Computed values

r²SCAN+rVV10 predicts that amorphous SiO₂ with F (rearranged, 4.1 HF adsorbed per nm²) (1.45 nm² cell) (remark: a rebuilt layer, which a real surface needn't reach; from a provisional projection; one patch of a glass that a learned potential made) has a mean F-Si ICOHP (added F bonded to 1 Si) of -9.09 eV and a mean F-Si bond order ICOBI (added F bonded to 1 Si) of 0.68.
r²SCAN+rVV10 gives initially bare β-Si3N4(10-10), after adsorbing 2.3 HF per nm² (1.32 nm² cell) (remark: a rebuilt layer, which a real surface needn't reach; from a provisional projection) a mean F-Si ICOHP (added F bonded to 1 Si) of -8.84 eV and a mean F-Si bond order ICOBI (added F bonded to 1 Si) of 0.67.
r²SCAN+rVV10 predicts that Si(100)-p(2×2) + 1.7 HF/nm², adsorbed on the bare buckled-dimer surface (1.18 nm² cell) (remark: from a provisional projection) has a mean F-Si ICOHP (added F bonded to 1 Si) of -8.00 eV and a mean F-Si bond order ICOBI (added F bonded to 1 Si) of 0.65.
r²SCAN+rVV10 predicts that Si0.5Ge0.5(100), with OH on each dimer's Si and H on its Ge, on alternate sides of the row, after replacing 0.8 OH per nm² by F (1.23 nm² cell) (remark: from a provisional projection; one random arrangement of the alloy) has a mean F-Si ICOHP (added F bonded to 1 Si) of -7.97 eV and a mean F-Si bond order ICOBI (added F bonded to 1 Si) of 0.65.